Mn2PdO6 (P-31m) / r2SCAN+U+rVV10 / E_f: -1.3 eV per atom
BaLaCuO4 (I4mm) / r2SCAN meta-GGA / E_f: -2.4 eV per atom
BaGaIr (P63/mmc) / r2SCAN meta-GGA / E_f: -0.5 eV per atom
Au6InY (Pmm2) / r2SCAN meta-GGA / E_f: -0.4 eV per atom
Rb2ZnSi2O6 (C2221) / r2SCAN meta-GGA / E_f: -2.6 eV per atom
Cr2O8PaTl (C2/m) / r2SCAN meta-GGA / E_f: -2.3 eV per atom
Eu2H6Tc (Fm-3m) / r2SCAN meta-GGA / E_f: -0.6 eV per atom
F2O5Pa2Rb2 (I4/mmm) / r2SCAN meta-GGA / E_f: -3.5 eV per atom
C10H10CdCl2N2S2 (C2/c) / r2SCAN+rVV10 / E_f: -0.2 eV per atom
Y4Te2SeS (P2/m) / r2SCAN+rVV10 / E_f: -1.9 eV per atom
MgPd2Zn2 (C2/m) / r2SCAN meta-GGA / E_f: -0.5 eV per atom
Al2CRhTi3 (Fd-3m) / r2SCAN meta-GGA / E_f: -0.9 eV per atom
CNiSiY (P4/nmm) / r2SCAN meta-GGA / E_f: -0.6 eV per atom
La6ScSe8 (Fm-3m) / r2SCAN+rVV10 / E_f: -2.2 eV per atom
CrPd2Se2 (Ibam) / r2SCAN meta-GGA / E_f: -0.3 eV per atom
CdCl5NaTl2 (Cmc21) / r2SCAN+rVV10 / E_f: -1.5 eV per atom